DFT results

PET-MAD-S 1.6 (machine-learned potential) gives a neutral C interstitial in ZnAl2 (P-3m1) (24-atom cell, Zn-rich) a defect formation energy of 1.47 eV.
MACE-MPA-0 (machine-learned potential) predicts that a neutral interstitial H atom in Hf₃SnS₈ (P3̄m1, No. 164) (36-atom supercell, elemental reference states) (remark: doubtful: it includes the strain energy of another functional's geometry) has a defect formation energy of 0.50 eV.
LDA predicts that a neutral O vacancy (5-fold site) in SrRuO₃ (Cmcm, No. 63) (30-atom supercell, elemental reference states) has a defect formation energy of 4.22 eV.
PBEsol predicts that a neutral N vacancy (site 5 of 8) in SnGe₂Si₃N₈ (Pm, No. 6) (28-atom supercell, elemental reference states) (remark: doubtful) has a defect formation energy of 2.75 eV.
r2SCAN gives a neutral Se antisite on the Pd site in PdSe₂ (Pbca, No. 61) (Se-rich case, periodic cell with 24 atoms) (remark: doubtful: it includes the strain energy of another functional's geometry) a defect formation energy of 1.68 eV.
PBE predicts that a neutral native Sn interstitial in AgGaSn₂O₆ (R3, No. 146) (40-atom supercell, elemental reference states) has a defect formation energy of 3.47 eV.
PBE gives a neutral H interstitial in VF2 (P42/mnm) (24-atom cell, V-rich) a defect formation energy of 1.11 eV.
PBE gives a neutral interstitial H atom in BaPbNb₂O₆ (Fm3̄m, No. 225) (30-atom supercell, elemental reference states) (remark: doubtful: it includes the strain energy of another functional's geometry) a defect formation energy of 1.35 eV.